First-principles data

compound; symmetry; theory; remark; second-harmonic coefficient (d32) [pm/V]
MgCu₂SiSeS₃; Cm; DFT (r2SCAN); signs depend on the cell's orientation; -2.13